{"formula": "NaLiSc2Te4", "sg": "I-4", "xc": "r2SCAN+D3(BJ)", "remark": "doubtful", "direction-averaged hole mass mh (harmonic mean) [m_e]": 2.696}
{"formula": "SrMgO2", "sg": "P3121", "xc": "r2SCAN+D4", "direction-averaged hole mass mh (harmonic mean) [m_e]": 3.290}
{"formula": "LaInS3", "sg": "Pnma", "xc": "mBEEF", "direction-averaged hole mass mh (harmonic mean) [m_e]": 0.688}
{"formula": "Mg3Cd3HfO8", "sg": "C2/m", "xc": "HLE16", "remark": "doubtful", "direction-averaged hole mass mh (harmonic mean) [m_e]": 1.040}
{"formula": "MgZn4Se5", "sg": "R3m", "xc": "PBEsol", "direction-averaged hole mass mh (harmonic mean) [m_e]": 0.273}
{"formula": "CaZnO2", "sg": "P3121", "xc": "r2SCAN+D3(BJ)", "direction-averaged hole mass mh (harmonic mean) [m_e]": 3.718}
{"formula": "Cs2Be2Br3Cl3", "sg": "P1", "xc": "PBEsol", "remark": "doubtful", "direction-averaged hole mass mh (harmonic mean) [m_e]": 3.746}
{"formula": "ScGaAl2N4", "sg": "P3m1", "xc": "PBEsol", "direction-averaged hole mass mh (harmonic mean) [m_e]": 0.840, "modulus of rigidity (Hill average) [GPa]": 79.05, "modulus of elasticity (Hill average) [GPa]": 206.8, "C11 [GPa]": 310.1, "C12 [GPa]": 120.5}
{"formula": "CsRbLiInH6", "sg": "P3m1", "xc": "PBEsol", "direction-averaged hole mass mh (harmonic mean) [m_e]": 0.736, "modulus of rigidity (Hill average) [GPa]": 11.59, "modulus of elasticity (Hill average) [GPa]": 28.67, "C11 [GPa]": 35.56, "C12 [GPa]": 11.88}
{"formula": "SrH2GeO2BrCl", "sg": "Cm", "xc": "r2SCAN", "remark": "doubtful", "direction-averaged hole mass mh (harmonic mean) [m_e]": 2.368}
{"formula": "Li2Ba2ZrS5", "sg": "C2/m", "xc": "PBEsol", "direction-averaged hole mass mh (harmonic mean) [m_e]": 0.609, "modulus of rigidity (Hill average) [GPa]": 26.39, "modulus of elasticity (Hill average) [GPa]": 66.33, "VRH Poisson's ratio": 0.257, "longitudinal wave velocity of the polycrystalline aggregate [km s⁻¹]": 4.500}
{"formula": "Be4ZnCdSe6", "sg": "P1", "xc": "r2SCAN", "direction-averaged hole mass mh (harmonic mean) [m_e]": 0.382, "Γ-point frequency of the computational cell's topmost phonon branch [1/cm]": 516.4, "ΔH_mix relative to Be2ZnSe3 (Cc) and Be2CdSe3 (Cc) [meV/atom]": 5.605}